Simulation summary

formula & symmetry & functional & maximum zone-centre vibrational frequency of the computational cell [cm⁻¹] & excess enthalpy over a mechanical mixture of P-6m2 AlBNP and P-6m2 GaBNP [meV per atom] \\
\hline
AlGa2B3N3P3 & P-62m & LDA & 1001 & -1.600 \\